Simulation summary

When the (112) surface of Ta2Ni3 [P4/nmm] (no spin) is calculated with r²SCAN, the work function is 4.07 eV.
When the (30-31) surface of Sc3CuAl3Si2 [P-62m] is calculated with r²SCAN, the work function is 4.06 eV.